Simulation summary

At the AM05 level, MoPd₃Se₈ in #148 (remark: doubtful: it includes the strain energy of another functional's geometry) shows an energy of mixing from PdSe2 and MoSe2 in the Pa-3 structure of -67.56 meV/atom.